Computed values

[r²SCAN+rVV10 with PBEsol's Born charges and ε∞] anatase TiO2, (001) film at +3% biaxial strain, space group P41212, the ideal anatase cell's axes a ≤ b, single domain at 0 K and fixed strain (remark: this method missed its lab check): average total (electronic + ionic) dielectric constant = 74.3, through-thickness static relative permittivity = 39.2, static κ along the a axis = 91.9, static dielectric tensor component ε_bb = 91.9, ε_c(0) = 39.2